With DFT (PBEsol), we obtain for SnGeSi$_{2}$O$_{8}$ [P321] (P321 ordered phase, 100% dissimilar pairs) an energy relative to the ordered P3 structure of 0.022 meV per atom.
Calculations on GeSi$_{3}$O$_{8}$ [P312] (P312 ordered phase, 38% dissimilar pairs) with DFT (PBE) (remark: doubtful: it includes the strain energy of another functional's geometry) yield an energy relative to the ordered P3 structure of -0.679 meV per atom.